Computed values

GeSb₂Te₄ (I4̄m2, tetragonal) by vdW-DF3-opt1 => atomic volume 31.3 Å³ per atom
C14H16Cl2N2O6 (P-1), at 0.5 GPa by GW (G0W0@r²SCAN) => calculated lowest direct bandgap 4.094 eV
TiZnIn (P6₃/mmc, hexagonal) by PBEsol => DOS within ~0.2 eV of EF 0.538 states/eV per atom, GH 62.62 GPa, Hill-averaged Young's modulus 157.2 GPa, elastic tensor component C11 191.4 GPa, elastic tensor component C12 91.48 GPa, elastic tensor component C13 53.68 GPa
Pb₅ZnSe₆ (C2/m, monoclinic), uniaxial strain ∥ [001]: +2% by r²SCAN => a 18.74 Å, unit cell dimension b 4.300 Å, length of lattice vector c 8.814 Å, calculated density 7.665 g/cm³, mean nearest-neighbour (NN) spacing 2.812 Å, min. Zn–1NN distance 2.442 Å
Pb₃CdSe₄ (Amm2, orthorhombic) by LDA (remark: doubtful: it includes the strain energy of another functional's geometry) => formation enthalpy -0.42 eV atom⁻¹
ScICl (P1, triclinic), (001) plane strained biaxially by +0.75% by r²SCAN+D3(BJ) => d_max from Cl to its first coordination shell 2.823 Å, strain perpendicular to the (001) plane -0.442 %
ordered GeSe₀.₅Te₀.₅, two-dimensional crystal by PBEsol => a 4.052 Å, unit cell dimension b 4.200 Å, mean nearest-neighbour (NN) spacing 2.597 Å, separation of the outermost nuclei along the surface normal 2.844 Å, min. Te–1NN distance 2.721 Å, d_max from Te to its first coordination shell 2.823 Å
PbCu₂O₃ (Cmmm, orthorhombic) by MACE-MPA-0 (machine-learned potential) => formation enthalpy -0.80 eV atom⁻¹
ordered Ba₀.₅Ca₁.₅Rh₃Cu (R3m, rhombohedral), uniaxial strain ∥ [0001]: -3.6% by HSE12s => calculated energy gap 0.00 eV
ordered Zr₀.₅Ti₀.₅FeIrGa (I4̄, tetragonal) by PBEsol => formation enthalpy -0.51 eV atom⁻¹
fluorite-type PbO₂, external pressure of 1.5 GPa by GW (G0W0@PBEsol) => calculated energy gap 0.00 eV [measured: PbO2 (β, P42/mnm) at ambient pressure: optical gap = 1.7 eV]
Mg2PbSnS4 (P2/m) by r²SCAN => atomic volume 21.6 Å³ per atom
Ru₃Ir₂Ni₂ (R3̄m, rhombohedral) by MACE-MPA-0 (machine-learned potential) => bulk modulus B 281 GPa
Au₃Zn₈ (C2/m, monoclinic) by mBEEF => DOS within ~0.4 eV of EF 0.197 states/eV per atom
Fe₃Pt₂Ni (C2/m, monoclinic), external pressure of 3 GPa by MACE-MPA-0 (machine-learned potential) => atomic volume 13.2 Å³ per atom
chalcopyrite ZnSnAs2 (I-42d), +0.75% biaxial strain in the (001) plane by HSE06 => strain perpendicular to the (001) plane -0.699 %